With DFT-PBEsol, we obtain for Ti2ZnMgO6 in C2/c, monoclinic a ΔH_f of -2.68 eV/atom. With PBE+D3(BJ), we obtain for AgLiN2O4 in Cm, monoclinic a ΔH_f of -0.64 eV/atom. With revPBE, we obtain for Zn3MgS3Se in Pm, monoclinic (remark: doubtful: it includes the strain energy of another functional's geometry) a ΔH_f of -0.89 eV/atom. With PBE+D3, we obtain for In5PAs3Sb in R3m, rhombohedral (remark: doubtful: it includes the strain energy of another functional's geometry) a ΔH_f of -0.20 eV/atom. Calculations on Au3Y in Pm-3m, cubic with DFT-PBEsol yield a ΔH_f of -0.54 eV/atom. With MACE-MPA-0 (machine-learned potential), we obtain for CrTaN2 in Pmm2, orthorhombic a ΔH_f of -0.69 eV/atom. Calculations on Li2K2AsBr in R3m, rhombohedral with DFT-PBE yield a ΔH_f of -0.75 eV/atom. With PET-OMAD-S (machine-learned potential), we obtain for ordered Ge1.5Si1.5N4 in P3, trigonal a ΔH_f of -0.72 eV/atom. With DFT-PBE, we obtain for rock-salt CdS in Fm-3m a ΔH_f of -0.50 eV/atom. In the lab, CdS (α (hexagonal), P63mc) shows a formation enthalpy of -162 kJ/mol (298 K). Calculations on Al5Ni3CoRu in Amm2, orthorhombic with DFT-PBEsol (remark: doubtful: it includes the strain energy of another functional's geometry) yield a ΔH_f of -0.65 eV/atom. With WC, we obtain for Y3AlSc2N6 in P2/m, monoclinic (remark: doubtful: it includes the strain energy of another functional's geometry) a ΔH_f of -1.74 eV/atom. With r2SCAN+SOC, we obtain for ThSbSe in P4/nmm, tetragonal a ΔH_f of -1.45 eV/atom. Calculations on SnGeSi2O8 in Pm, monoclinic with DFT-r2SCAN (remark: doubtful: it includes the strain energy of another functional's geometry) yield a ΔH_f of -2.30 eV/atom. With MACE-MPA-0 (machine-learned potential), we obtain for TaScBa2O6 in Amm2, orthorhombic a ΔH_f of -3.28 eV/atom. With DFT-PBEsol, we obtain for defect chalcopyrite In2ZnSe4 a ΔH_f of -0.56 eV/atom. Calculations on ScLaB2S6 in R-3, rhombohedral with AM05 (remark: doubtful: it includes the strain energy of another functional's geometry) yield a ΔH_f of -1.20 eV/atom. Calculations on ordered Hf0.5Ti0.5Ge in Pmmn, orthorhombic with DFT-PBE yield a ΔH_f of -0.46 eV/atom. With MS2, we obtain for LaLuO3 in P3m1 (remark: doubtful: it includes the strain energy of another functional's geometry) a ΔH_f of -3.43 eV/atom. With DFT-r2SCAN, we obtain for FeMnMo4B4 in P4/m, tetragonal (remark: doubtful: it includes the strain energy of another functional's geometry) a ΔH_f of -0.45 eV/atom. Calculations on SnCd2Se2Te in P-3m1 with DFT-PBEsol yield a ΔH_f of -0.40 eV/atom. Calculations on Ni2LaB2C in I4/mmm, tetragonal with DFT-PBEsol yield a ΔH_f of -0.47 eV/atom. With rev-vdW-DF2, we obtain for TaBiPb2O6 in Pmm2, orthorhombic a ΔH_f of -1.85 eV/atom. Calculations on SnTiSr2O6 in P4/mmm, tetragonal with BLYP (remark: doubtful: it includes the strain energy of another functional's geometry) yield a ΔH_f of -2.72 eV/atom. Calculations on monoclinic GeP with PET-MAD-S 1.6 (machine-learned potential) (remark: doubtful: it includes the strain energy of another functional's geometry) yield a ΔH_f of 0.00 eV/atom. When GeP (C2/m) is measured, the formation enthalpy is -21 kJ/mol (298.15 K).